Calculated properties

Calculations on Cu<sub>2</sub>NiAsS<sub>4</sub> (I-42m) with HISS yield a DOS within ~0.2 eV of E<sub>F</sub> of 0.306 states/eV per atom. Calculations on a neutral In vacancy (site 2 of 2) in CsYIn2Br6 (R3) (30-atom cell, from the pure elements) with r²SCAN yield a defect formation energy of 0.5 eV. Calculations on In substituting for Hg in Mg3HgTe4 (P-43m) (1 in 4) with SevenNet-0 (machine-learned potential) yield a ΔE<sub>sub</sub> of -0.3 eV. With r²SCAN, we obtain for CdSr<sub>2</sub>Ca<sub>2</sub>O<sub>5</sub> (Cm) an atomic volume of 15 Å^3/atom. With SOGGA, we obtain for As substituting for Ge (4-fold site) in Sr2AgGa4Ge3 (C222) (1 in 9) a ΔE<sub>sub</sub> of 0.0 eV. With HSE06+D3(BJ), we obtain for Lu<sub>Hf</sub> (site 1 of 2) in HfSnS<sub>4</sub> (P3m1) (1 in 6) a calculated electronic gap between occupied and empty levels of 0.000 eV. Calculations on Va<sub>Ge</sub><sup>0</sup> (site 1 of 3) in Y<sub>2</sub>CuNi<sub>3</sub>Ge<sub>4</sub> (P-4m2) (30-atom cell, from the pure elements) with SOGGA11 (remark: doubtful: it includes the strain energy of another functional's geometry) yield a defect formation energy of 1.1 eV. With GGA-PBEsol, we obtain for Ti<sub>2</sub>MnSe<sub>6</sub> (C2/m) a magnetic moment per atom of 0.3 μB/atom. Calculations on Ta<sub>2</sub>Te<sub>2</sub>Se (C2/m) with rVV10 yield a DOS within ~0.2 eV of E<sub>F</sub> of 0.431 states/eV per atom. With HSEsol, we obtain for the (10-10) surface of MgCuAs (P63mc) (7.1 Å film) a CBM depth below vacuum of 4.1 eV. Calculations on Sc<sub>6</sub>RuTe<sub>2</sub> (P-62m) with MS-B86bl yield a calculated band gap of 0.0 eV. Calculations on the (100) surface of Na<sub>2</sub>AgPO<sub>4</sub> (I-42m) (12.1 Å film) with HSE yield an ionization energy of 5.7 eV. Calculations on Lu<sub>Nb</sub> in M-YNbO<sub>4</sub> (1 in 4) with vdW-DF2 yield a total spin magnetic moment of the cell of 2 Bohr magnetons and a largest atomic spin magnetic moment of 0.430 Bohr magnetons. With DFT-LDA, we obtain for Ni4Al2Si5Ge (P1) a DOS within ~0.4 eV of E<sub>F</sub> of 0.218 states/eV per atom. Calculations on Sn<sub>As</sub> (site 4 of 4) in Ga<sub>3</sub>Al<sub>3</sub>P<sub>2</sub>As<sub>4</sub> (Pm) (1 in 8) with BEEF-vdW yield a calculated maximum gap around the Fermi energy of 0.498 eV and a calculated electronic gap between occupied and empty levels of 0.000 eV. With r²SCAN, we obtain for Va<sub>C</sub><sup>0</sup> in Zr<sub>5</sub>C<sub>2</sub>N<sub>3</sub> (I4/mmm) (50-atom cell, from the pure elements) a defect formation energy of 1.6 eV. Calculations on the (100) surface of WPt4Cu3 (I4/mmm) (5.8 Å film) with r²SCAN yield a surface energy γ of 2.3 J m-2. Calculations on the (100) surface of Nb5Sn (Cmmm) (6.9 Å film) with GGA-PBEsol yield an E<sub>vac</sub> − E<sub>F</sub> of 4.7 eV. With GGA-PBEsol, we obtain for Co<sub>Zn</sub><sup>0</sup> in ScCoZn (P31m) (27-atom cell, from the pure elements) a defect formation energy of 0.3 eV. With HSEsol, we obtain for the (100) surface of LaAuO<sub>3</sub> (P2<sub>1</sub>/m) (11.4 Å film) a calculated band gap of 3.3 eV. Calculations on AgIn<sub>4</sub> (I4/m) with DFT-LDA yield a calculated band gap of 0.0 eV. Calculations on N<sub>O</sub> (site 2 of 2) in CaSn<sub>2</sub>O<sub>3</sub> (Pnma) (8.33% N) with DD-r2SCANH yield a calculated electronic gap between occupied and empty levels of 1.344 eV, a total spin magnetic moment of the cell of 1 Bohr magnetons and a largest atomic spin magnetic moment of 0.439 Bohr magnetons. Calculations on ordered Cd<sub>0.6</sub>Zn<sub>0.4</sub>Se<sub>0.2</sub>Te<sub>0.8</sub> (F222) with TASK yield a calculated maximum gap around the Fermi energy of 1.985 eV and a calculated electronic gap between occupied and empty levels of 1.985 eV. Calculations on the (10-10) surface of LiTl<sub>2</sub>TiCl<sub>6</sub> (R-3) (4.0 Å film) with HSE yield a calculated band gap of 2.9 eV.